## rhombohedral barium titanate (11-20) with a cubic nickel monoaluminide (110) overlayer
r2SCAN+rVV10 with HSE06 band edges results
remark: this method failed a lab check: a barrier's change between two metals on one substrate
Schottky barrier height for electrons: 0.19 eV
Schottky barrier height for holes: 3.47 eV

## titanium aluminide/F-terminated diamond(111)
DFT-r2SCAN results
interfacial energy: -4.02 J m⁻²

## Si impurity at the Ga site of the NiAl(001)/GaAs(001) heterointerface, 1.56×10¹⁴ atoms/cm²
DFT-HSE06 results
remark: a lone dopant may differ; an idealized interface; the same calculation in r2SCAN failed its lab check on Si and Ge
site energy when replacing gallium in the interior of GaAs, with the main interface site taken as zero: 0.86 eV
total energy with the impurity replacing Ga in the fourth atomic layer of GaAs minus that with it at the main interface site: 0.30 eV
energy for Ga-site substitution in the second GaAs atomic layer with respect to the main interfacial site: 0.00 eV

## hafnium monosilicide/silicon(100), with Ge segregation
DFT-r2SCAN results
interfacial energy: 1.81 J m⁻²

## Sc3In/O-terminated diamond(110)
r2SCAN with HSE06 band edges results
remark: this method failed its lab check
Schottky barrier height for electrons: 3.39 eV
Schottky barrier height for holes: 1.90 eV

## ScIr on 3C-SiC(110)
DFT-r2SCAN results
interfacial energy: 1.62 J m⁻²

## WNi4/gallium nitride (000-1)
DFT-r2SCAN results
interfacial energy: 2.33 J m⁻²

## α-Mg3Sb2(10-11) covered by rhombohedral iridium trifluoride (11-20)
r2SCAN+rVV10 results
interfacial work of separation: 2.61 J m⁻²
shortest nearest-neighbor distance across the interface: 1.88 Å
interfacial dipole: 2.67 eV

## zirconia/Ni3Sc interface
r2SCAN with HSE06 band edges results
remark: a learned potential made the glass; doubtful
Schottky barrier height for holes: 3.955 eV

## Im-3m Ta(100) on P42/nmc ZrO2(001)
r2SCAN+rVV10 with HSE06 band edges results
remark: this method failed a lab check: a barrier's change between two metals on one substrate
Schottky barrier height for electrons: 1.27 eV
Schottky barrier height for holes: 4.42 eV

## interfacial phosphorus impurity on silicon lattice sites, NiSi(101) on Si(111), 1.95×10¹⁴ atoms/cm²
DFT-HSE06 results
remark: an idealized interface; the same calculation in r2SCAN failed its lab check
Schottky barrier height for electrons: 0.58 eV
p-type SBH: 0.58 eV

## orthorhombic phosphorus(010) with a Td-WTe2(001) overlayer
r2SCAN+rVV10 with HSE06 band edges results
remark: this method failed a lab check: a barrier's change between two metals on one substrate
Schottky barrier height for electrons: 0.33 eV
Schottky barrier height for holes: 0.06 eV

## C49-TiSi2/zinc sulfide (110)
DFT-r2SCAN results
interfacial energy: 0.74 J m⁻²

## Fm-3m PbSe(100) on P4/nmm SnO(001)
r2SCAN+rVV10 results
interfacial work of separation: 0.33 J m⁻²
shortest nearest-neighbor distance across the interface: 3.53 Å
interfacial dipole: 0.16 eV

## Lu3Si5/silicon(100), with C segregation
DFT-r2SCAN results
interfacial energy: 1.03 J m⁻²

## VPt/silicon(111)
r2SCAN with HSE06 band edges results
remark: this method failed its lab check
Schottky barrier height for electrons: 0.51 eV
Schottky barrier height for holes: 0.61 eV

## ZrGa/c-BN(001)
DFT-r2SCAN results
interfacial energy: 3.51 J m⁻²

## hafnium silicate/crystalline Hf3MoC4 interface, with 2 O/nm² at the interface
DFT-r2SCAN results
remark: a learned potential made the glass; this method failed its lab check
gate electrode EWF: 5.463 eV

## Hf2Ga/3C-SiC(110)
r2SCAN with HSE06 band edges results
remark: this method failed its lab check
Schottky barrier height for electrons: 0.65 eV
Schottky barrier height for holes: 1.57 eV

## α-SnWO4(010) with a monoclinic Pd5B2(100) overlayer
r2SCAN+rVV10 with HSE06 band edges results
remark: this method failed a lab check: a barrier's change between two metals on one substrate
Schottky barrier height for electrons: 0.17 eV
Schottky barrier height for holes: 1.61 eV

## Tl(0001) on Nb-ended NbB2(0001) (aluminium diboride structure)
r2SCAN+rVV10 results
interfacial work of separation: 2.41 J m⁻²
W_adh (upper limit 2 × metal surface energy): 0.94 J m⁻²
contact angle: 0 deg
interfacial distance: 2.50 Å

## O interstitial at the C49-TiSi2(021)/Si(110) interface, 0.6×10¹⁴ atoms/cm²
DFT-r2SCAN results
remark: another sort of site lies lower; an idealized interface; this method failed its lab check
dopant-induced shift of the electron Schottky barrier: -0.02 eV

## Ga-site Mg at the interface of HfN(111) with GaN(0001), 2.85×10¹⁴ atoms/cm²
DFT-r2SCAN results
remark: another sort of site lies lower; a lone dopant may differ; an idealized interface; this method failed its lab check on Si and Ge
site energy when replacing gallium in the interior of GaN, with the main interface site taken as zero: 1.29 eV
energy on the Ga site in the fifth atomic layer of GaN relative to the main interface site: 0.91 eV
site energy for Ga-site substitution in the third atomic plane of GaN (referenced to the main interfacial site): 0.59 eV
impurity energy on the Ga sublattice in the first atomic plane of GaN, referenced to the principal interfacial site: 0.00 eV
energy for Hf-site substitution in the second HfN atomic layer with respect to the main interfacial site: -0.89 eV

## orthorhombic zinc germanium nitride (120) with a monoclinic Ni3Sn4(100) overlayer
r2SCAN+rVV10 with HSE06 band edges results
remark: this method failed a lab check: a barrier's change between two metals on one substrate
Schottky barrier height for electrons: 1.36 eV
Schottky barrier height for holes: 1.90 eV